[rev-vdW-DF2] Si(CH3)(CHCH2)* dissociating to SiCH3* + CH2CH* on Al/Cu-terminated θ-CuAl2 (101) (remark: the surface itself rearranges): C-Si bond length in the transition state (breaking bond) = 2.53 Å, transition-state imaginary-mode wavenumber with immobile slab atoms, sign dropped = 86 cm-1, net adsorbate charge at the transition state from Bader analysis = -1.73 e, zero-point energy correction to the forward activation energy = -0.04 eV
[rev-vdW-DF2] *SiH3CH3 decomposition to *CH3 + *SiH3 over the Si-terminated (111) facet of NiSi2 already covered by 9.5 Cl adatoms per nm², 1.15 nm² of surface per periodic cell (remark: the barrier may be too high, as the path starts above the reactants' lowest state; the surface itself rearranges; the layer rearranges into a higher form than its reference, and a lower one may exist): C-Si bond length in the transition state (breaking bond) = 2.77 Å, transition-state imaginary-mode wavenumber with immobile slab atoms, sign dropped = 122 cm-1, net adsorbate charge at the transition state from Bader analysis = -0.16 e, zero-point energy correction to the forward activation energy = -0.04 eV